## HfWSi (Pnma), Re substituting for W, 1 in 8
HSE03 results
density of states within about 0.4 eV of the Fermi energy: 0.370 states/eV per atom

## IrCu$_3$Al$_6$, slab model of the (11$\bar{2}$0) surface, t ≈ 8 Å, outermost Al atoms replaced with Co
HSE06 results
magnetization M: 0.58 μB/atom

## tetragonal Li$_2$SrGeS$_4$ (I$\bar{4}$2m), (100) surface plane, 16.3 Å thick layer
HSE06 results
valence band maximum below the vacuum level: 7.18 eV

## CuAlSe2 (P42/m), (101) surface, 12.5 Å film
PBEsol+D3(BJ) results
valence band maximum below the vacuum level: 5.74 eV

## RbAgH2Br4 (I222), (010) surface, 12.1 Å film
HISS results
CBM depth below vacuum: 2.31 eV

## tetragonal HfTiFe$_2$Ir$_2$Ga$_2$ (P$\bar{4}$m2), Sn on the Ga site (site 1 of 2), 1/8 substitution
PBEsol results
remark: doubtful: the moment doesn't fit the electron count, so bands are partly filled on this k-mesh
density of states within about 0.4 eV of the Fermi energy: 0.537 states/eV per atom
spin polarisation of the electronic states near the Fermi level: 11.71 %
total spin magnetic moment of the cell: 0.647 Bohr magnetons
highest spin moment of any atom: 0.113 Bohr magnetons

## monoclinic Sc$_6$Zn$_6$Sn$_2$Si (C2/m)
vdW-DF2 results
density of states within about 0.4 eV of the Fermi energy: 0.744 states/eV per atom

## monoclinic niobium diarsenide (C2/m), vanadium on the Nb site, 1/16 substitution
r2SCAN results
substitution energy: 0.73 eV

## monoclinic MgZnSi$_2$Sb$_2$As$_2$ (C2)
r2SCAN results
remark: doubtful
effective mass of electrons: 0.17 m_e

## Hf2V2C3N (Pmmm), neutral H interstitial, 32-atom cell, from the pure elements
vdW-DF-cx results
remark: doubtful: it includes the strain energy of another functional's geometry
energy of formation: 1.21 eV

## InAl4PAs4 (Cm), Se substituting for P, 1 in 5
r2SCAN results
lattice constant a: 13.41 Å
cell length b: 4.052 Å
c: 9.933 Å
average distance from the dopant site to its 4 nearest neighbors: 2.602 Å
relative change in volume per atom: 0.425 %

## hexagonal TiNb$_2$Zn$_6$ (P6/mmm), (10$\bar{1}$0) surface plane, 6.3 Å thick layer
r2SCAN results
average distance from each atom to its closest neighbor: 2.598 Å
slab thickness d between the centres of the outermost atoms: 4.558 Å
minimum interatomic distance: 2.516 Å

## Sn3SiO8 (P-4m2)
r2SCAN results
average volume per atom: 25.3 Å3/atom

## orthorhombic PtPd$_{14}$Bi (Amm2), neutral vacancy on the Pd sublattice (site 6 of 7), 32-atom supercell, elemental reference states
rev-vdW-DF2 results
remark: doubtful: it includes the strain energy of another functional's geometry
energy of formation: 0.57 eV

## Sc6Si2C (Fm-3m), (111) surface, 15.0 Å film
PET-MAD-S 1.6 (machine-learned potential) results
specific surface energy: 1.32 J/m2

## infinite-layer SrCuO$_2$ (P4/mmm), Ti on the Cu site, 1/8 substitution
r2SCAN results
density of states within about 0.4 eV of the Fermi energy: 0.108 states/eV per atom
spin polarisation of the electronic states near the Fermi level: -27.39 %
total spin magnetic moment of the cell: 1.361 Bohr magnetons
highest spin moment of any atom: 0.440 Bohr magnetons

## rhombohedral ordered In$_{0.4}$Al$_{0.6}$P (R3m), (11$\bar{2}$0) surface plane, 4.0 Å thick layer
r2SCAN results
valence band maximum below the vacuum level: 6.00 eV

## tetragonal Rb$_2$PBr$_5$ (I4mm)
mBEEF results
calculated lowest direct bandgap: 2.916 eV

## NaCl-type gallium telluride, Ge on the Ga site, 1/27 substitution
vdW-DF3-opt2 results
substitution energy: 0.34 eV

## CdZnO2 (R3m), Cl substituting for O (next to 3 Cd and 1 Zn), 1 in 16
PBEsol results
calculated highest occupied to lowest unoccupied eigenvalue gap: 0.000 eV

## orthorhombic Nb$_2$RuPd$_5$ (Pbam), neutral vacancy on the Ru sublattice, 32-atom simulation cell
r2SCAN+D3(BJ)-ATM results
density of states within about 0.4 eV of the Fermi energy: 0.703 states/eV per atom

## rhombohedral germanium telluride, Ti on the Ge site, 1/16 substitution
PBEsol+SOC results
total spin magnetic moment of the cell: 1.999 Bohr magnetons
highest spin moment of any atom: 1.428 Bohr magnetons
largest absolute orbital contribution to an atom's magnetic moment: 0.051 Bohr magnetons

## tetragonal Cs$_8$K$_2$Cu$_2$O$_4$TeS (I4/mmm)
PBEsol results
average volume per atom: 33.7 Å3/atom

## hexagonal ordered ScAs$_{0.5}$Sb$_{0.5}$ (P6$_3$/mmc), Bi on the Sb site, 1/8 substitution
PET-OMat-S (machine-learned potential) results
substitution energy: 0.62 eV

## TiRh4Zn2Al (P4/mmm), Ta substituting for Ti, 1 in 4
r2SCAN results
substitution energy: 0.55 eV

## monoclinic antimony telluroiodide (C2/m), neutral antisite Te on the Sb sublattice, 36-atom simulation cell
r2SCAN+D3(BJ) results
average outward displacement of the defect's nearest neighbors: 0.013 Å
largest host-atom relaxation distance: 0.229 Å

## BaRh2Zn (R3m), (11-20) surface, 6.6 Å film
r2SCAN+SOC results
density of states within about 0.2 eV of the Fermi energy: 0.999 states/eV per atom

## Ti$_6$GaN, slab model of the (11$\bar{2}$0) surface, ~12 Å thick, indexed on the ordered crystal's axes, outermost Ti replaced by Zr
HSE06 results
density of states within about 0.2 eV of the Fermi energy: 0.654 states/eV per atom

## tetragonal V$_5$Pt$_4$Ni (P4/mmm)
PBEsol results
C33: 416.2 GPa
C44: 164.6 GPa
Poisson's ratio (Hill): 0.274
v$_L$ (polycrystal): 5.728 km s⁻¹
v$_t$ (polycrystal): 3.195 km s⁻¹
elastic Debye temperature θ$_D$: 446.2 K

## monoclinic Mg$_4$PdBi (C2/c)
r2SCAN results
formation energy from the elements: -0.34 eV atom⁻¹

## SmTlS2 (R-3m)
r2SCAN results
density of states within about 0.2 eV of the Fermi energy: 0.516 states/eV per atom
⟨v$_F$⟩: 0.909 10⁵ m/s
spin polarisation of the electronic states near the Fermi level: 89.68 %
highest spin moment of any atom: 4.984 Bohr magnetons

## Mn2AuN (R-3m)
PET-OMat-S (machine-learned potential) results
Hill-averaged shear modulus G$_H$: 60.44 GPa
Young's modulus (Voigt–Reuss–Hill average): 159.0 GPa
C11: 244.2 GPa
C12: 116.3 GPa
C13: 98.74 GPa
C33: 190.8 GPa